Calculated properties

r2SCAN+rVV10 gives the reaction O-H* + Hf(OiPr)4 → O-Hf(OiPr)3* + iPrOH (first ligand exchange) on α-cristobalite SiO2(101) with 4.9 single silanols per nm² (1.63 nm² cell) (remark: not checked against measurements) an adsorption energy before reaction (negative if bound) of -1.69 eV, a reaction energy from separated reactants to separated products of -1.42 eV, an energy change from separated reactants to products still adsorbed on the surface of -2.33 eV and a desorption energy of the gas-phase product of 0.91 eV.
HSE06-D3(BJ)//r2SCAN+rVV10 predicts that the etch step (*Si)2(*SiH)Si(OH) + H2O2(g) → (*Si)2Si(OH)2 + *SiH(OH) (H2O2 breaking the Si-Si dimer bond) on (2×1) Si(100) with H on every dimer atom, one each (surface unit cell of 1.18 nm²) (remark: not checked against measurements) has an adsorption energy before reaction (negative if bound) of -0.39 eV and a product energy with respect to the separated reactants of -5.41 eV.
ωB97M-V//r2SCAN+rVV10 with a CCSD(T) cluster correction predicts that the reaction GeH4(g) + H* → GeH3* + H2(g) (exchange with a surface group; the molecule's Ge atom gives one of its own H atoms to the leaving group, and takes the surface's) at a surface Si atom on fully strained Si0.5Ge0.5(001)-(2×1) on the Si lattice, H-covered, in-plane strain −2.0% (surface cell area 2.36 nm²) (remark: not checked against measurements; one random arrangement of the alloy) has an adsorption energy before reaction (negative if bound) of -0.27 eV, a reaction energy from separated reactants to separated products of -0.30 eV, an energy change from separated reactants to products still adsorbed on the surface of -0.35 eV and a desorption energy of the gas-phase product of 0.05 eV.